Simulation summary

crystal, space group, system, theory, largest ratio of power factor to scattering time at room temperature [×10¹⁰ W/(m K² s)], largest ratio of power factor to scattering time at 600 K [×10¹⁰ W/(m K² s)], largest ratio of power factor to scattering time at 900 K [×10¹⁰ W/(m K² s)]
Cd2P2O7, #2, negative charge carriers (e⁻), HSE06 + spin-orbit coupling, 2.8, 7.6, 14